Computed values

crystal, symmetry, case, theory, remark, electronic density of states near the Fermi level (within about 0.4 eV) [states/eV per atom]
ordered Ta0.25Nb0.75Se2, No. 156, -, PBE+D3(BJ), doubtful, 0.695
ordered Sn0.125Ge0.625Si0.25, No. 156, "Sb substituting for Sn (Sb(Sn)), 1 in 4", DFT (PBE), doubtful, 0.128
CaF2-type CoSi2, -, "Ge substituting for Si (Ge(Si)), 6.25% Ge", DFT (PBEsol), -, 0.353
In5CuO8, No. 216, -, r²SCAN+rVV10, -, 0.205